[HSE06 on r²SCAN geometries] a-InGaZnO4 obtained at a quenching rate of 3 K ps⁻¹, H atom (neighbours Ga at 1.56 Å (which has 3 O), Zn at 2.23 Å (4 O); nearest O at 2.52 and 2.56 Å) at an O vacancy holding one H (charge +1; as H on metal; the missing O was bonded to 1 Ga and 2 Zn; nearest metals Ga at 1.5 Å, Zn at 2.0 Å, Zn at 2.6 Å, Ga at 2.9 Å and Ga at 2.9 Å) (remark: such values missed their lab check, which had only other elements; a learned potential made the glass; includes a lasting rearrangement of the glass): quadrupole coupling C_Q of ²H = 0.071 MHz, field-gradient asymmetry η = 0.16
[LAK on r²SCAN geometries] amorphous multicomponent oxide with In, Ga and Zn cations in a mole ratio of 2:1:1, H atom (neighbours Ga at 1.57 Å (which has 3 O); nearest O at 2.59 and 2.72 Å) at interstitial H (charge -1; as H on metal; nearest metals Ga at 1.6 Å, Zn at 2.4 Å, In at 2.7 Å, In at 3.3 Å and In at 3.3 Å) (remark: such values missed their lab check, which had only other elements; a learned potential made the glass; usually not the lowest form at this charge): quadrupole coupling C_Q of ²H = 0.077 MHz, field-gradient asymmetry η = 0.08
[HSE06 on r²SCAN geometries] amorphous multicomponent oxide with In, Ga and Zn cations in a mole ratio of 3:1:2, H atom (of a hydroxyl; nearest O at 0.971 and 2.10 Å; its O has Zn at 2.00 Å (which has 4 O), In at 2.21 Å (5 O), In at 2.27 Å (6 O)) at interstitial H (charge +1; as a hydroxyl; nearest metals Zn at 2.2 Å, Ga at 2.5 Å, In at 2.6 Å, In at 2.9 Å and In at 2.9 Å) (remark: such values missed their lab check, which had only other elements; a learned potential made the glass): quadrupole coupling C_Q of ²H = 0.280 MHz, field-gradient asymmetry η = 0.03